Calculated properties

1. hexagonal NbS<sub>8</sub>W<sub>3</sub> (space group P-6m2): SCAN (remark: doubtful: it includes the strain energy of another functional's geometry) enthalpy of formation -0.94 eV atom⁻¹